Al [Fm-3m], Ca_Al at the (111) CTB, relative to its site in the bulk
functional: RPBE on rescaled r2SCAN geometries (VASP)
remark: not checked against measurements; the reference site may not be converged
site energy at 0.0 Å from the fault center (hexagonal stacking): -0.051 eV
site energy at 2.3 Å from the fault center (cubic stacking): -0.116 eV

SiC [P6_3mc], Ti_Si at a triple Shockley stacking fault (3SSF) of type (5,3) on (0001), 4H polytype, Zhdanov numbers counted towards the Si face, charge 0, relative to its cubic site in the bulk
functional: HSE06 on r2SCAN geometries (VASP)
remark: not checked against measurements
E_site (cubic stacking, 0.9 Å from the fault midplane toward the anion face): 0.078 eV
site energy at 1.6 Å from the fault center toward the cation face (hexagonal stacking): 0.087 eV
site energy ΔE in a cubic stacking environment, 4.1 Å from the centre of the planar defect towards the cation-terminated face: 0.008 eV

Ge [Fd-3m], Sb on Ge's site at the intrinsic stacking fault on (111), charge 0, with its carrier, as in a heavily doped crystal, relative to its site in the bulk
functional: HSE06 on r2SCAN geometries (VASP)
remark: not checked against measurements; the cell has little or no gap
site energy at 0.4 Å from the fault center (hexagonal stacking): -0.070 eV
site energy at 2.9 Å from the fault center (hexagonal stacking): -0.047 eV

BAs [F-43m], Se_As at the (111) CTB, a rotation twin, charge +1, relative to its site in the bulk on the polar fault's lower-energy side
functional: HSE06 on r2SCAN geometries (VASP)
remark: not checked against measurements; uncertain by about 0.005 eV from the potential step across the fault
site energy at 1.1 Å from the fault center toward the cation face (hexagonal stacking): 0.022 eV
E_site (cubic stacking, 1.7 Å from the fault midplane toward the anion face): 0.004 eV
E_site (cubic stacking, 4.5 Å from the fault midplane toward the anion face): -0.003 eV